Computed values

CrMo₃C₂N₂ in P3m1 / r2SCAN+rVV10 / density of states N(E) averaged over approximately E_F ± 0.2 eV 0.367 states/eV per atom
Ta₂Ni₃ in P4/nmm, +0.5% (001) biaxial strain / r2SCAN meta-GGA / density of states N(E) averaged over approximately E_F ± 0.2 eV 0.442 states/eV per atom / strain energy E_s 0.762 meV atom⁻¹ / average in-plane stress (tensile positive) 1.746 GPa